Computed values

Formula; Space group; Case; Theory; Nearest-neighbour Si–P distance, charge state +1 [Å]; Nearest-neighbour Si–Ga distance, charge state 0 [Å]; Nearest-neighbour Si–Ga distance, charge state -1 [Å]
GaAl3P4; P-43m; interstitial Si, an ordered alloy; HSE06; 2.25; 2.26; 2.28